According to r2SCAN+rVV10, Ti on Cd's site in wurtzite CdS (P63mc) has a dNN(Ti–S) at q = 0 of 2.45 Å and a magnitude of the Ti displacement from its lattice site for defect charge 0 of 0.03 Å.

According to transition-state theory with Eckart tunneling on r2SCAN-D4//ωB97X-D3(BJ), the gas-phase silylation Rh(C2H4)2(acac) + SiH4 → Rh(C2H4)2(SiH3) + Hacac (Hacac: acetylacetone (enol), acac: acetylacetonate) (remark: not checked against measurements) has a decadic logarithm of the reaction rate constant in cm³ per molecule per second at 100 °C in the high-pressure limit of -24.9, a decadic logarithm of the reaction rate constant in cm³ per molecule per second at 200 °C in the high-pressure limit of -22.2, a decadic logarithm of the reaction rate constant in cm³ per molecule per second at 300 °C in the high-pressure limit of -20.3 and a decadic logarithm of the reaction rate constant in cm³ per molecule per second at 400 °C in the high-pressure limit of -19.0.

According to LAK on r2SCAN geometries, a Zn atom (bonded to 5 O; 3.33 Å from the defect) at an O vacancy holding one H (charge -1; as H on metal; the missing O was bonded to 1 In, 1 Ga and 2 Zn; nearest metals In at 1.9 Å, Ga at 1.9 Å, Zn at 2.4 Å, Zn at 2.4 Å and Zn at 3.4 Å) in amorphous multicomponent oxide with In, Ga and Zn cations in a mole ratio of 2:1:3 (remark: such values missed their lab check; a learned potential made the glass; it may ionize in a larger cell; metals trap two of the electrons, and in HSE06 such forms are almost never as stable as charge +1) has a QCC C_Q for Zn-67 of 36.5 MHz.

At the PBEsol + Landauer transport level, the C54 TiSi2(001) / rock-salt TiN(001) junction (listed from the bottom up, matched at 7:15 surface cells, strained by up to 1.5%, each crystal's close-packed rows turned from the last one's by 2°, with a the shortest axis and c the longest) (remark: the same calculation in r2SCAN missed its lab check on sharp joins of pure metals; an idealized interface; a lower structure may exist) shows a specific resistance of 2.08 fΩ m², a mean electron reflectivity (incidence from the lower TiSi₂) of 45.7 %, an averaged electron reflection probability from the overlying TiN side of 74.1 % and a G/A (Landauer) of 0.2886 ×10¹⁵ S/m².